Simulation summary

Calculations on Er on the Y site in rhombohedral RhYH6 (R-3m) (1-in-4 replacement) with DD-r²SCANH yield a calculated energy separation between the highest filled and lowest empty states of 1.970 eV, a total spin magnetic moment of the cell of 3 Bohr magnetons and a largest on-site spin moment of 2.995 Bohr magnetons.

With r²SCAN, we obtain for a neutral Ni-on-Mn antisite (next to 6 Fe, 3 Mn, 1 Ni and 2 Pt) in monoclinic Ni2PtFe3Mn2 (Pm) (pure-element reservoirs, 32-atom supercell) a formation energy of -0.2 eV.

Calculations on a neutral Rh vacancy in orthorhombic Rh2PtCdO6 (Cmmm) (cell size N_atoms = 30) with GGA-PBEsol yield a density of states within about 0.4 eV of the Fermi energy of 0.688 states/eV per atom.

Calculations on the (110) surface of TaIrZn2 (F-43m) (6.5 Å film) with MGGAC yield a WF of 4.7 eV.

Calculations on a neutral Zn-on-Tl antisite in monoclinic ZnTlCl3 (Cc) (cell size N_atoms = 30) with GGA-PBEsol yield a total spin magnetic moment of the cell of 1 Bohr magnetons and a largest on-site spin moment of 0.352 Bohr magnetons.

Calculations on a (10-11)-oriented slab of Rh2Cr2C (approximately 9 Å thick, indexed in the ordered unit cell, with Fe on the outermost Cr sites) with GGA-PBEsol yield a net magnetic moment μ of 0.3 μB per atom.

With HSE, we obtain for the tetragonal Sn4Co (110) surface (I41/acd) (6.5 Å thick) a WF of 4.4 eV.

With r²SCAN, we obtain for a neutral C interstitial in tetragonal RhCaN (P42/mmc) (cell size N_atoms = 24) a density of states within about 0.4 eV of the Fermi energy of 0.397 states/eV per atom.

Calculations on a neutral N vacancy (next to 1 Al and 3 Ga) in orthorhombic AlGa5N6 (C222) (pure-element reservoirs, 24-atom supercell) with SevenNet-0 (machine-learned potential) yield a formation energy of 4.8 eV.

Calculations on the triclinic Cu2Ag7 (100) surface (P-1) (14.4 Å thick) with GGA-PBEsol (remark: doubtful: a label or description may not fit the structure that was computed) yield a WF of 4.3 eV.

With vdW-DF2, we obtain for the orthorhombic SnWS3Te (010) surface (Imm2) (8.7 Å thick) (remark: doubtful: it includes the strain energy of another functional's geometry) a surface energy per unit area of 0.1 J m⁻².

With GGA-PBEsol, we obtain for monoclinic LiCsGeF6 (C2) a median energy of optical excitations of 13.85 eV.

Calculations on the orthorhombic Ta2CN (110) surface (Cmc21) (12.4 Å thick) with rev-vdW-DF2 yield a density of states within about 0.2 eV of the Fermi energy of 0.469 states/eV per atom.

With LDA, we obtain for a neutral Au-on-Cu antisite in tetragonal In4CuAu (P4/mmm) (pure-element reservoirs, 24-atom supercell) (remark: doubtful: it includes the strain energy of another functional's geometry) a formation energy of -0.8 eV.

Calculations on Al on the Si site in tetragonal RhScLaSi2 (I-4m2) (1-in-10 replacement) with BLYP yield a density of states within about 0.4 eV of the Fermi energy of 0.455 states/eV per atom.

With PET-MAD-S 1.6 (machine-learned potential), we obtain for monoclinic ordered In2Se0.25S0.75 (Cm) a volume of 25 Å³/atom.

With PBEsol+U, we obtain for the cubic GdMg3 (110) surface (Fm-3m) (5.1 Å thick) (remark: not the ground state) a WF of 3.4 eV.

Calculations on Ni3Ga2Al (P-3m1) with r²SCAN+rVV10 yield a calculated band gap Eg of 0.0 eV.

Calculations on Nb2WRh3Al6 (Cmmm) with PET-OMat-S (machine-learned potential) yield an isotropic aggregate VS of 3.122 km/s and a Debye temperature from elastic constants of 421.3 K.

Calculations on monoclinic Fe2CuMn3Ge6 (C2/m) with r²SCAN yield a density of states within about 0.4 eV of the Fermi energy of 0.496 states/eV per atom, a near-EF spin polarization of 7.12 %, a largest on-site spin moment of 2.966 Bohr magnetons and an alloy formation enthalpy from the Cmmm parent compounds Mn2FeGe3 and Cu2FeGe3 of 12.66 meV/atom.

With r²SCAN, we obtain for the (11-20) surface of GaAl3PSb3 (R3m) (4.2 Å film) a conduction band minimum below the vacuum level of 3.7 eV.

With HSE06+D3, we obtain for LaH2I (R-3m) a length of lattice vector a of 4.087 Å, a unit-cell edge length c of 34.51 Å, a mass per unit volume of 5.344 g/cc, a mean distance to the closest neighbouring atom of 2.593 Å and an average layer spacing d_avg of 11.51 Å.

Calculations on Fe substituting for Mo (next to 5 S and 1 Te) in W2Mo2S7Te (Pm) (1 in 4) with HSE06+D3(BJ) (remark: doubtful: the cell isn't fully relaxed) yield an energy of substitution of 3.2 eV.

Calculations on tetragonal CdSrCs2As2 (P-4m2) with B3LYP yield a volume of 38 Å³/atom.

With r²SCAN, we obtain for Zr on the La site in cubic Al4ScLa (F-43m) (25% Zr-doped) a density of states within about 0.4 eV of the Fermi energy of 0.527 states/eV per atom.

Calculations on hexagonal GaCuMn (P-6m2) with GGA-PBEsol yield a length of lattice vector a of 4.074 Å, a unit-cell edge length c of 2.660 Å, a mass per unit volume of 8.174 g/cc, a mean distance to the closest neighbouring atom of 2.455 Å and a shortest interatomic distance d_min of 2.352 Å.

With r²SCAN+SOC, we obtain for Cs5F4Cl (C2/m) (remark: doubtful: it includes the strain energy of another functional's geometry) a ΔEf of -2.7 eV per atom.

With r²SCAN+rVV10, we obtain for a neutral Ni vacancy (site 1 of 3) in tetragonal InNi4Ca2Sb3 (P-4m2) (cell size N_atoms = 30) a density of states within about 0.4 eV of the Fermi energy of 0.528 states/eV per atom.

Calculations on Cu on the Co site in cubic AlCoMn2 (F-43m) (25% Cu-doped) with BLYP+SOC (remark: doubtful: the moment doesn't fit the electron count, so bands are partly filled on this k-mesh) yield a total spin magnetic moment of the cell of 20.38 Bohr magnetons, a largest on-site spin moment of 2.767 Bohr magnetons and a largest magnitude of the atomic orbital moment μL of 0.072 Bohr magnetons.

With MACE-MPA-0 (machine-learned potential), we obtain for GdNbO4 (C2/c) a ΔEf of -3.2 eV per atom.

Calculations on rhombohedral Ag2TeI6 (R-3) with LDA (remark: doubtful) yield an electron effective mass m* of 1.01 m_e.

Calculations on a neutral Ru vacancy (next to 6 Co, 1 Nb, 2 Ru and 3 Ta) in Ta2NbRu4Co5 (Pm) (24-atom cell, from the pure elements) with PET-OMat-S (machine-learned potential) yield a formation energy of 1.9 eV.